DFT results

Al8Si (space group I4/mmm) by r²SCAN -> width of the hyperbolic range of photon energy 0.00 eV, chroma C* 1, lightness L* 95, redness a* 0.00, yellowness b* -1, least plasma energy over polarisations 10.83 eV